DFT results

RPBE//r2SCAN+rVV10 predicts that a neutral Y atom on Al's site in AlN (000-1) surface, 2×2, Al adatoms, otherwise adsorbate-free (1.00 nm² cell) (remark: r2SCAN+rVV10 missed its lab check) has an E_seg(L6→adatom), negative for favourable segregation of -3.33 eV, an E_seg (layer 6 → layer 2), negative if favorable of -2.34 eV and a segregation energy from layer 6 to layer 4, negative if favorable of -0.08 eV.